{"formula": "W5Mo2", "sg": "I4/mmm", "case": "+1.2% biaxial strain in the (001) plane", "xc": "PBE", "lattice constant a [Å]": 3.217, "lattice constant c [Å]": 22.06, "density [g/cm³]": 16.16, "mean distance to the nearest neighbour [Å]": 2.766, "shortest distance from W to its first shell of neighbours [Å]": 2.764, "longest distance from W to its first shell of neighbours [Å]": 2.771}
{"formula": "In₃Li₅O₄", "sg": "Cm", "xc": "PBEsol", "volume [Å³/atom]": 13.9}
{"formula": "FePtNi₃", "sg": "I4mm", "case": "-1% biaxial strain in the (001) plane", "xc": "PBE", "calculated band gap [eV]": 0.00}
{"formula": "Bi₂O₂Se", "sg": "I4/mmm", "xc": "AM05", "elastic constant C33 [GPa]": 122.0, "elastic constant C44 [GPa]": 21.10}